When Mg3W2N6 (space group #139) is calculated with r2SCAN, the atomic volume is 12.0 Å³ per atom. We ran vdW-DF-C09 on 1T-NbTe2 (uniaxial strain ∥ [11-20]: +2.25%) and found that its lowest ω_opt(Γ) (< 0 if imaginary) is 112.3 cm-1. We ran HSE06 on CaZrSb (space group #129) and found that its calculated band-gap energy is 0.00 eV. We ran r2SCAN on beta′-Ni2TiAl and found that its lowest ω_opt(Γ) (< 0 if imaginary) is 114.7 cm-1. We ran MS2 on Zn2SnO4 (space group Cmmm) and found that its atomic volume is 11.7 Å³ per atom. We ran LAK on MnFe2In (space group #225) (remark: not the ground state) and found that its atomic volume is 15.8 Å³ per atom. We ran HSE06 on Ba2Cu2SSe2 (space group C2/m) and found that its calculated band-gap energy is 2.00 eV. When NbWIr6 (space group P-6m2) is calculated with HSE06, the lowest ω_opt(Γ) (< 0 if imaginary) is 109.1 cm-1.